Calculated properties

According to DFT-PBEsol, CuPdHf (I4mm) ((110) in-plane biaxial strain of -1%) has a density of states within about 0.2 eV of the Fermi level of 0.393 states/eV per atom, a mean Fermi velocity of 4.974 10⁵ m/s, an energy relative to the unstrained cell of 3.801 meV/atom and a mean in-plane stress, positive in tension of -3.976 GPa.

According to DFT-HSE06, Hf₄C₂TeSe (P-6m2) has a density of states within about 0.2 eV of the Fermi level of 0.168 states/eV per atom.

According to DFT-HSE06, Al₃AgPr (I4mm) has a density of states within about 0.2 eV of the Fermi level of 0.228 states/eV per atom, a spin polarisation near the Fermi level of -3.55 % and a largest spin moment on one atom of 2.034 μB.

According to DFT (LDA), La5RuSe4 (I4/m) has a density of states within about 0.2 eV of the Fermi level of 0.911 states/eV per atom.

At the DFT-PBEsol level, RuMnScGe₂ (I-4m2) (cell parameters taken from YMnRuGe₂) shows a density of states within about 0.2 eV of the Fermi level of 0.377 states/eV per atom, a spin polarisation near the Fermi level of 26.13 % and a largest spin moment on one atom of 2.780 μB.

According to DFT-PBEsol, Sn₂ZrHf₅Ge (Amm2) (uniaxially strained by +1.2% along [010]) has a density of states within about 0.2 eV of the Fermi level of 0.352 states/eV per atom, an energy relative to the unstrained cell of 1.484 meV/atom and a uniaxial stress, positive in tension of 1.979 GPa.

According to DFT-PBEsol, Ni₄CoMn₃ (I4/mmm) (cell parameters taken from Mn₃PtNi₄) has a density of states within about 0.2 eV of the Fermi level of 1.451 states/eV per atom, a spin polarisation near the Fermi level of 27.85 % and a largest spin moment on one atom of 2.813 μB.

At the DFT-PBEsol level, Al₅Ir₄ (P-1) (remark: doubtful: it relaxed to a cell whose proportions differ from the given one's by over 8%) shows a density of states within about 0.2 eV of the Fermi level of 0.296 states/eV per atom.

At the optPBE-vdW level, Ni₂Pt₃Fe₂ (C2/m) shows a density of states within about 0.2 eV of the Fermi level of 1.008 states/eV per atom, a spin polarisation near the Fermi level of -42.47 % and a largest spin moment on one atom of 2.803 μB.

At the LAK level, VCd3 (Pm-3m) (on the lattice of NbCd3) shows a density of states within about 0.2 eV of the Fermi level of 0.647 states/eV per atom, a mean Fermi velocity of 5.222 10⁵ m/s, a spin polarisation near the Fermi level of 28.11 % and a largest spin moment on one atom of 2.776 μB.

At the DFT-PBEsol level, Y₃Ge₇ (Cmmm) ((001) in-plane biaxial strain of +1.2%) shows a density of states within about 0.2 eV of the Fermi level of 0.374 states/eV per atom, an energy relative to the unstrained cell of 2.405 meV/atom and a mean in-plane stress, positive in tension of 1.636 GPa.

According to r2SCAN+rVV10, B2 CoGa (Pm-3m) (-1.5% biaxial strain in the (111) plane) has a density of states within about 0.2 eV of the Fermi level of 0.590 states/eV per atom, a mean Fermi velocity of 2.712 10⁵ m/s, an energy relative to the unstrained cell of 6.838 meV/atom and a mean in-plane stress, positive in tension of -6.622 GPa.

At the rMS-RPBEl level, Ti₃Nb₂ZrGe₂Si (Amm2) ((010) in-plane biaxial strain of -2.4%) shows a density of states within about 0.2 eV of the Fermi level of 0.358 states/eV per atom.

At the DFT-HSE06 level, Sc4ZrAg (P4/mmm) shows a density of states within about 0.2 eV of the Fermi level of 0.830 states/eV per atom.

According to HSE03, CuTa (Cmcm) has a density of states within about 0.2 eV of the Fermi level of 0.573 states/eV per atom, a mean Fermi velocity of 4.086 10⁵ m/s, a shear modulus (Hill average) of 48.20 GPa, a Young's modulus (Hill average) of 132.2 GPa, a Poisson's ratio (Hill average) of 0.371 and a longitudinal speed of sound in a polycrystal of 4.172 km/s.

According to OFR2, BiNiPt₆ (P4/mmm) has a density of states within about 0.2 eV of the Fermi level of 1.217 states/eV per atom, a spin polarisation near the Fermi level of -42.20 % and a largest spin moment on one atom of 0.951 μB.